Computed values

1. PdZrGe (Pnma): HISS+SOC volume per atom 16.9 Å^3/atom